Sc3InB2N6 (space group C2)
functional: r2SCAN meta-GGA
electron band mass: 0.44 m₀

spinel zinc thioaluminate, -0.8% uniaxial strain along [110]
functional: GGA-PBE
electron band mass: 0.36 m₀

rhombohedral GaIn6P7 (space group R3m), -0.8% biaxial strain in the (0001) plane
functional: GGA-PBEsol
electron band mass: 0.06 m₀

orthorhombic SnWO5 (space group Pmn2_1)
functional: GGA-PBE
electron band mass: 0.72 m₀

Ge2HfSiN4O2 (space group P1)
functional: GGA-PBE
electron band mass: 0.44 m₀

rhombohedral Al2O3 (aluminum oxide) (space group R-3), +2% uniaxial strain along [0001]
functional: r2SCAN meta-GGA
electron band mass: 0.40 m₀

trigonal ordered Mg0.5Zn0.5O (space group P3m1), +3% biaxial strain in the (0001) plane
functional: GGA-PBE
electron band mass: 0.25 m₀

monoclinic La2GeSiO7 (space group Cm), on the lattice of In2GeSiO7
functional: r2SCAN+D3(BJ)-ATM
remark: doubtful
electron band mass: 2.24 m₀

rhombohedral ordered Na0.5Li0.5Ta0.5Nb0.5O3 (space group R3), +1.2% uniaxial strain along [0001]
functional: GGA-PBE
remark: doubtful
electron band mass: 2.92 m₀

rhombohedral LaBiCr2O6 (space group R3), at 5 GPa
functional: LDA+U
electron band mass: 0.43 m₀

rhombohedral ordered Mg0.5Hg0.5Se0.5Te0.5 (space group R3m)
functional: GGA-PBEsol
remark: doubtful: the gap is so narrow that the bands may be inverted
electron band mass: 0.04 m₀

tetragonal SrSnTi2O6 (space group P4/mmm), at 4 GPa
functional: GGA-PBE
electron band mass: 0.61 m₀

InB2N3 (space group Cmcm)
functional: TPSS
electron band mass: 0.43 m₀

hexagonal AlB5N6 (space group P-62m)
functional: r2SCAN meta-GGA
remark: doubtful
electron band mass: 0.77 m₀

LaSnAlTiO6 (space group F-43m)
functional: r2SCAN meta-GGA
electron band mass: 1.51 m₀

rutile GeO2 (space group P42/mnm), at 9 GPa
functional: r2SCAN meta-GGA
electron band mass: 0.27 m₀

hexagonal AlBN2 (space group P-6m2)
functional: rev-vdW-DF2
electron band mass: 0.67 m₀

SnSi3O8 (space group P2/m), +1.5% uniaxial strain along [001], other dimensions held
functional: r2SCAN meta-GGA
electron band mass: 0.44 m₀

monoclinic AlNbO4 (aluminum niobate) (space group P2_1/c), at 6 GPa
functional: r2SCAN meta-GGA
remark: doubtful
electron band mass: 1.10 m₀

orthorhombic ordered Sr0.5Ca0.5TiO3 (space group Cmmm)
functional: PBE+U
electron band mass: 0.75 m₀

γ-TaNO, +1.6% uniaxial strain along [001]
functional: GGA-PBE
remark: doubtful
electron band mass: 1.12 m₀

monoclinic ordered Ga0.875Al0.125N (space group Cm), -1.5% uniaxial strain along [010]
functional: DFT-LDA
electron band mass: 0.18 m₀

orthorhombic ordered Ba0.5Ca0.5Hf0.5Zr0.5O3 (space group Pmmm), on the lattice of BaPbHfZrO6
functional: r2SCAN meta-GGA
electron band mass: 0.51 m₀

trigonal CdZn5S6 (space group P3m1), at 1 GPa
functional: r2SCAN meta-GGA
electron band mass: 0.20 m₀

tetragonal Ba2AlTaO6 (barium aluminum tantalate) (space group P4/mmm)
functional: GGA-PBEsol
electron band mass: 0.42 m₀

orthorhombic Pb2Cd3S4Se (space group Imm2), -0.75% biaxial strain in the (001) plane
functional: GGA-PBEsol
electron band mass: 1.21 m₀

defect chalcopyrite mercury gallium selenide (space group I-4), -1% biaxial strain in the (110) plane
functional: GGA-PBEsol
electron band mass: 0.10 m₀

rhombohedral Mg2CaHgO4 (space group R3m)
functional: DFT-LDA
electron band mass: 0.35 m₀

trigonal In6P5As (space group P3m1)
functional: GGA-PBEsol
remark: doubtful: the gap is so narrow that the bands may be inverted
electron band mass: 0.03 m₀

cubic Ni2GeO4 (nickel germanate) (space group Fd-3m), -0.75% biaxial strain in the (001) plane
functional: r2SCAN meta-GGA
remark: doubtful
electron band mass: 0.93 m₀

trigonal HgZn2S3 (space group P3m1), +0.5% biaxial strain in the (0001) plane
functional: DFT-LDA
electron band mass: 0.10 m₀

orthorhombic SrAl2HfO6 (space group Imm2), +0.8% biaxial strain in the (001) plane
functional: GGA-PBE
electron band mass: 1.22 m₀